Simulation summary

Formula & System & Theory & Remark & Result \\
\hline
clean W(110) surface & reaction SiH3(NiPr2) → SiH2(NiPr2)* + H* (SiH3(NiPr2) = (diisopropylamino)silane) at a full inhibitor layer of butanethiol (bound by BuSH → C4H9S* + ½ H2; 6.1 per nm²), 1.48 nm² surface unit cell, gas-phase pressure of 10 Pa & transition-state theory on rev-vdW-DF2//r2SCAN+rVV10 & not checked against measurements; from a constrained structure, not a true saddle; the final products' energy is unknown; with estimated vibrations & log10 of the net rate per site in s⁻¹ at 150 °C, for this reaction in the absence of competing ones -69.6; log10 of the net rate per site in s⁻¹ at 250 °C, for this reaction in the absence of competing ones -56.7; log10 of the net rate per site in s⁻¹ at 350 °C, for this reaction in the absence of competing ones -47.8 \\
amorphous HfO$_2$ surface bearing 6.7 OH groups per nm² & reaction O-H* + HfCp(OMe)3 → O-Hf(OMe)3* + CpH (HfCp(OMe)3 = (cyclopentadienyl)trimethoxohafnium) at a full inhibitor layer of (dimethylamino)trimethylsilane (bound by SiMe3(NMe2) + H* → SiC3H9* + C2H7N; 2.5 per nm²), less one molecule per cell,, 1.19 nm² surface unit cell, gas-phase pressure of 10 Pa & transition-state theory on rev-vdW-DF2//r2SCAN+rVV10 & not checked against measurements; one patch of a glass that a learned potential made; with estimated vibrations & log10 of the net rate per site in s⁻¹ at 150 °C, for this reaction in the absence of competing ones -4.2; log10 of the net rate per site in s⁻¹ at 250 °C, for this reaction in the absence of competing ones -4.8; log10 of the net rate per site in s⁻¹ at 350 °C, for this reaction in the absence of competing ones -5.2 \\
bare TiN(100) & reaction [C5H4N]* + Mo(cht)(CO)3 → [C5H4N]Mo(cht)(CO)2* + CO (Mo(cht)(CO)3 = tricarbonyl(cycloheptatriene)molybdenum) at a full inhibitor layer of pyridine (bound by pyridine → C5H4N* + ½ H2; 4.5 per nm²), 1.78 nm² cell, gas at 10 Pa & transition-state theory on rev-vdW-DF2//r2SCAN+rVV10 & not checked against measurements; from a constrained structure, not a true saddle; its electronic state is in doubt; the final products' energy is unknown; with estimated vibrations & log10 of the net rate per site in s⁻¹ at 150 °C, for this reaction in the absence of competing ones -66.9; log10 of the net rate per site in s⁻¹ at 250 °C, for this reaction in the absence of competing ones -54.7; log10 of the net rate per site in s⁻¹ at 350 °C, for this reaction in the absence of competing ones -46.4 \\
Si$_{0.5}$Ge$_{0.5}$(100) with OH on each dimer's Si and H on its Ge, on alternate sides of the row & reaction O-H* + MoOCl4 → O-MoOCl3* + HCl, 1.22 nm² surface unit cell, gas-phase pressure of 10 Pa & transition-state theory on optB88-vdW//r2SCAN+rVV10 & r2SCAN+rVV10 missed its lab check on sticking probabilities; an electron probably moves on adsorption; one random arrangement of the alloy & log10 of the net rate per site in s⁻¹ at 150 °C, for this reaction in the absence of competing ones 3.1; log10 of the net rate per site in s⁻¹ at 250 °C, for this reaction in the absence of competing ones 4.1; log10 of the net rate per site in s⁻¹ at 350 °C, for this reaction in the absence of competing ones 4.1; log10 of the net rate per site in s⁻¹ at 450 °C, for this reaction in the absence of competing ones 4.1 \\
bare Mo(110) & reaction Al(iBu)3 → C12H26Al* + H* (by C-H scission; Al(iBu)3 = triisobutylaluminium) at a full inhibitor layer of butanethiol (bound by BuSH → C4H9S* + ½ H2; 5.9 per nm²), 1.54 nm² cell, gas at 10 Pa & transition-state theory on rev-vdW-DF2//r2SCAN+rVV10 & not checked against measurements; from a constrained structure, not a true saddle; the final products' energy is unknown; the inhibitors move aside, over an unknown barrier; with estimated vibrations & log10 of the net rate per site in s⁻¹ at 150 °C, for this reaction in the absence of competing ones -38.4; log10 of the net rate per site in s⁻¹ at 250 °C, for this reaction in the absence of competing ones -31.7; log10 of the net rate per site in s⁻¹ at 350 °C, for this reaction in the absence of competing ones -27.2 \\
bare Ru(0001) & reaction [C5H14NSi]* + Cu(hfac)2 → hfac* + [C5H14NSi]Cu(hfac)* (Cu(hfac)2 = bis(hexafluoroacetylacetonato)copper) at a full inhibitor layer of (dimethylamino)trimethylsilane (bound by SiMe3(NMe2) → SiC5H14N* + ½ H2; 1.9 per nm²), 1.57 nm² cell, gas at 10 Pa & transition-state theory on r2SCAN+rVV10 & not checked against measurements; from a constrained structure, not a true saddle; the adsorbed precursor is ionized, so this holds only at about one per cell; the product can fall back, so it assumes a further step that takes 1 s; with estimated vibrations & log10 of the net rate per site in s⁻¹ at 150 °C, for this reaction in the absence of competing ones 1.3; log10 of the net rate per site in s⁻¹ at 250 °C, for this reaction in the absence of competing ones -1.5; log10 of the net rate per site in s⁻¹ at 350 °C, for this reaction in the absence of competing ones -4.1 \\
amorphous SiO$_2$ surface bearing 4.1 OH groups per nm² & reaction [C8H17O3P]H* + MoO2Cl2 → [C8H17O3P]MoO2Cl* + HCl at a full inhibitor layer of octylphosphonic acid (bound by OctPO3H2 + OH* → PC8H18O3* + H2O; 4.1 per nm²), 1.45 nm² surface unit cell, gas-phase pressure of 10 Pa & transition-state theory on HSE06-D3(BJ)//r2SCAN+rVV10 & not checked against measurements; a chelated product may be lower; an unconfirmed saddle; one patch of a glass that a learned potential made; the separated products may be too high; the slab has a lower form; with estimated vibrations & log10 of the net rate per site in s⁻¹ at 250 °C, for this reaction in the absence of competing ones -4.5; log10 of the net rate per site in s⁻¹ at 400 °C, for this reaction in the absence of competing ones -3.6; log10 of the net rate per site in s⁻¹ at 550 °C, for this reaction in the absence of competing ones -3.1 \\
clean Cu(111) surface & reaction AlEt3 → AlEt2* + Et* (AlEt3 = triethylaluminium) at a full inhibitor layer of aniline (bound by aniline → C6H6N* + ½ H2; 5.4 per nm²), less one molecule per cell,, 1.48 nm² surface unit cell, gas-phase pressure of 10 Pa & transition-state theory on r2SCAN+rVV10 & not checked against measurements; from a constrained structure, not a true saddle; the final products' energy is unknown; with estimated vibrations & log10 of the net rate per site in s⁻¹ at 150 °C, for this reaction in the absence of competing ones -29.5; log10 of the net rate per site in s⁻¹ at 250 °C, for this reaction in the absence of competing ones -24.2; log10 of the net rate per site in s⁻¹ at 350 °C, for this reaction in the absence of competing ones -20.6 \\
a-WO$_3$ with 4.1 OH/nm² (W native oxide model) & reaction Mo(MeCp)(CO)2(NO) → Mo(CO)2(NO)* + MeCp* (Mo(MeCp)(CO)2(NO) = dicarbonyl(methylcyclopentadienyl)(nitrosyl)molybdenum), 1.46 nm² surface unit cell, gas-phase pressure of 10 Pa & transition-state theory on HSE06-D3(BJ)//r2SCAN+rVV10 & r2SCAN+rVV10 missed its lab check on sticking probabilities; from a constrained structure, not a true saddle; one patch of a glass that a learned potential made; the product can fall back, so it assumes a further step that takes 1 s; with estimated vibrations & log10 of the net rate per site in s⁻¹ at 150 °C, for this reaction in the absence of competing ones -18.7; log10 of the net rate per site in s⁻¹ at 250 °C, for this reaction in the absence of competing ones -17.9; log10 of the net rate per site in s⁻¹ at 350 °C, for this reaction in the absence of competing ones -17.3; log10 of the net rate per site in s⁻¹ at 450 °C, for this reaction in the absence of competing ones -16.9 \\
amorphous Si3N4 with 4.3 F and 4.3 NH per nm² & reaction N-H* + Hf(MeCp)2Me(OMe) → N-Hf(MeCp)2Me* + MeOH (Hf(MeCp)2Me(OMe) = methoxo(methyl)bis(methylcyclopentadienyl)hafnium), 1.16 nm² cell, gas at 10 Pa & transition-state theory on HSE06-D3(BJ)//r2SCAN+rVV10 & r2SCAN+rVV10 missed its lab check on sticking probabilities; its edge-sharing tetrahedra may be unusually reactive; one patch of a glass that a learned potential made; the slab has a lower form; with estimated vibrations & log10 of the net rate per site in s⁻¹ at 150 °C, for this reaction in the absence of competing ones -4.0; log10 of the net rate per site in s⁻¹ at 250 °C, for this reaction in the absence of competing ones -4.0; log10 of the net rate per site in s⁻¹ at 350 °C, for this reaction in the absence of competing ones -3.9; log10 of the net rate per site in s⁻¹ at 450 °C, for this reaction in the absence of competing ones -3.9 \\
Si(100)(2×1) saturated with one NH$_2$/H pair per dimer (all NH$_2$ on one side of the row) & reaction [C4H9S]* + HfCl4 → Cl* + [C4H9S]HfCl3 at a full inhibitor layer of butanethiol (bound by BuSH + NH2* → C4H9S* + NH3; 3.4 per nm²), 1.18 nm² surface unit cell, gas-phase pressure of 10 Pa & transition-state theory on rev-vdW-DF2//r2SCAN+rVV10 & not checked against measurements; an unconfirmed saddle; the separated products may be too high; with estimated vibrations & log10 of the net rate per site in s⁻¹ at 150 °C, for this reaction in the absence of competing ones -7.2; log10 of the net rate per site in s⁻¹ at 250 °C, for this reaction in the absence of competing ones -5.9; log10 of the net rate per site in s⁻¹ at 350 °C, for this reaction in the absence of competing ones -4.9 \\
OH-terminated wz-CoO(0001), 5.7 bridge-bonded OH per nm², a model for cobalt's native oxide & reaction HfCl4 → HfCl3* + Cl* at a full inhibitor layer of 3-hexyne (bound by hexyne + H* → C6H11*; 2.8 per nm²), 1.40 nm² surface unit cell, gas-phase pressure of 10 Pa & transition-state theory on rev-vdW-DF2//r2SCAN+rVV10 & not checked against measurements; from a constrained structure, not a true saddle; in the adsorbed product the ligand only bridges to the surface; the product can fall back, so it assumes a further step that takes 1 s; the top may be a constrained point on the way into the layer; the top of the way in, as none of the reaction's own was located; this method nearly closes the oxide's gap; with estimated vibrations & log10 of the net rate per site in s⁻¹ at 150 °C, for this reaction in the absence of competing ones -8.8; log10 of the net rate per site in s⁻¹ at 250 °C, for this reaction in the absence of competing ones -9.6; log10 of the net rate per site in s⁻¹ at 350 °C, for this reaction in the absence of competing ones -10.1 \\
amorphous Al$_2$O$_3$ surface bearing 7.2 OH groups per nm² & reaction MoCl5 → MoCl4* + Cl* at a full inhibitor layer of trimethoxy(phenyl)silane (bound by SiPh(OMe)3 + H* → SiC8H11O2* + CH4O; 1.8 per nm²), 1.11 nm² surface unit cell, gas-phase pressure of 10 Pa & transition-state theory on HSE06-D3(BJ)//r2SCAN+rVV10 & not checked against measurements; from a constrained structure, not a true saddle; in the adsorbed product the ligand only bridges to the surface; no saddle was found; one patch of a glass that a learned potential made; the product can fall back, so it assumes a further step that takes 1 s; the slab has a lower form; with estimated vibrations & log10 of the net rate per site in s⁻¹ at 250 °C, for this reaction in the absence of competing ones -4.1; log10 of the net rate per site in s⁻¹ at 400 °C, for this reaction in the absence of competing ones -6.3; log10 of the net rate per site in s⁻¹ at 550 °C, for this reaction in the absence of competing ones -7.6 \\
model Ru native oxide: disordered RuO$_2$ overlayer on Ru(0001), 3.8 OH per nm² & reaction O-H* + Ru(EtCp)2 → O-Ru(EtCp)* + EtCpH (Ru(EtCp)2 = bis(ethylcyclopentadienyl)ruthenium) at a full inhibitor layer of pyridine (bound by pyridine → pyridine*; 1.9 per nm²), less one molecule per cell,, 1.57 nm² surface unit cell, gas-phase pressure of 10 Pa & transition-state theory on optB88-vdW//r2SCAN+rVV10 & not checked against measurements; its electronic state is in doubt; one patch of a glass that a learned potential made; with estimated vibrations & log10 of the net rate per site in s⁻¹ at 150 °C, for this reaction in the absence of competing ones -11.6; log10 of the net rate per site in s⁻¹ at 250 °C, for this reaction in the absence of competing ones -5.9; log10 of the net rate per site in s⁻¹ at 350 °C, for this reaction in the absence of competing ones -3.6 \\
amorphous MoO$_3$ slab with a surface OH density of 4.1 per nm², modeling the native oxide on molybdenum & reaction O-H* + Ru(EtCp)2 → O-Ru(EtCp)* + EtCpH (Ru(EtCp)2 = bis(ethylcyclopentadienyl)ruthenium) at a full inhibitor layer of ethanol (bound by EtOH + OH* → C2H5O* + H2O; 3.4 per nm²), less one molecule per cell,, 1.46 nm² surface unit cell, gas-phase pressure of 10 Pa & transition-state theory on HSE06-D3(BJ)//r2SCAN+rVV10 & not checked against measurements; a structure isn't fully relaxed; from a constrained structure, not a true saddle; one patch of a glass that a learned potential made; the adsorbed precursor is ionized, so this holds only at about one per cell; with estimated vibrations & log10 of the net rate per site in s⁻¹ at 150 °C, for this reaction in the absence of competing ones -12.8; log10 of the net rate per site in s⁻¹ at 250 °C, for this reaction in the absence of competing ones -10.4; log10 of the net rate per site in s⁻¹ at 350 °C, for this reaction in the absence of competing ones -8.9 \\